We ran DFT-PBEsol on Al<sub>4</sub>PAs<sub>2</sub>Sb (Amm2) and found that its mean atomic volume is 23.8 Å^3/atom.
We ran DFT-PBE on Hf<sub>4</sub>CN<sub>2</sub> (I4/mmm) and found that its DOS near E<sub>F</sub> (about ±0.2 eV) is 0.463 states/eV per atom.
When galena (lead(II) sulfide) (+1% biaxial strain parallel to (001)) is calculated with DFT (LDA), the minimum optical phonon frequency ω<sub>min</sub> at the Γ point (imaginary modes negative) is 26.40 1/cm.
When Al<sub>5</sub>PAs<sub>2</sub>Sb<sub>2</sub> (Cm) (uniaxial [001] strain of -1.2%) is calculated with DFT-r2SCAN, the orientationally averaged effective hole mass (harmonic average) is 0.345 m₀.
When ordered GaTe<sub>0.5</sub>Se<sub>0.5</sub> (P-3m1) is calculated with r2SCAN+rVV10 (remark: doubtful: it includes the strain energy of another functional's geometry), the energy difference ΔE with respect to the P-6m2 arrangement having 30% dissimilar-atom pairs is 0.242 meV/atom.
We ran DFT-PBE on Hf<sub>3</sub>V<sub>2</sub>CN<sub>4</sub> (R-3m) and found that its DOS near E<sub>F</sub> (about ±0.2 eV) is 0.455 states/eV per atom.
We ran rSCAN on Cd<sub>2</sub>HgF<sub>6</sub> (Immm) (remark: doubtful: it includes the strain energy of another functional's geometry) and found that its ΔH<sub>f</sub> is -2.21 eV per atom.
When GeSn2N4 (P21/m) is calculated with DFT-PBE, the average Sn-site bond length (4 nearest neighbors) is 2.046 Å.